First-principles data

Calculations on the (010) surface of CsPbAs (R3m) (19.6 Å film) with HSE06 yield a computed minimum direct energy gap of 0.967 eV.
With PBEsol, we obtain for BaMgSeSO$_{8}$ (#146) a static dielectric constant κ of 8.6.
With r²SCAN+SOC, we obtain for La$_{3}$Cu(110) surface (#123) (5.1 Å film) a density of states within about 0.2 eV of the Fermi energy of 1.245 states/eV per atom.
Calculations on the (111) surface of Mg6In2N (Fm-3m) (15.3 Å film) with HSEsol yield a work function of 3.96 eV.
Calculations on MnPdTe$_{2}$ (#160) with rVV10 yield an average volume per atom of 26.2 Å3/atom.
Calculations on Bi$_{3}$SbSe$_{6}$(010) surface (#11) (6.1 Å film) with r2SCAN (remark: doubtful: the cells may differ in a second way, such as a distortion that only some of them made, so their differences needn't come from the stated change) yield a valence band maximum below the vacuum level of 5.31 eV.
Calculations on CsTaP2O8 (C2/m) with PBEsol yield an enthalpy of formation of -2.58 eV per atom.
Calculations on Rb$_{2}$ZrBrCl$_{5}$ (#107) with PBEsol (remark: doubtful) yield a hole effective mass (harmonic mean over directions) of 1.193 m_0.
With vdW-DF3-opt2, we obtain for a neutral missing selenium atom (site 1 of 2) in La$_{8}$GeSe$_{4}$S$_{3}$ (#166) (32-atom cell, from the pure elements) (remark: doubtful: it includes the strain energy of another functional's geometry) a formation energy of 4.37 eV.
Calculations on Ca$_{2}$MgRh$_{3}$(10$\bar{1}$0) surface (#194) (4.7 Å film) with r2SCAN yield a computed VBM–CBM gap of 0.00 eV.
Calculations on Cu$_{2}$GeS$_{3}$(010) surface (#44) (11.0 Å film) with r2SCAN yield an E$_{surf}$ of 0.38 J/m^2.
Calculations on a (001) film of TaPt2 (about 8 Å thick ({11-20} on the underlying hexagonal axes), with V for the outermost Ta) with HSE03 (remark: doubtful: this k-mesh is coarse for a metal) yield a work function of 4.28 eV.